{"compound": "ordered InSe0.5S0.5", "space_group": "P-3m1", "system": "2D slab, number of layers: 1", "method": "PBE+D3(BJ)", "formation enthalpy [eV/atom]": -0.48}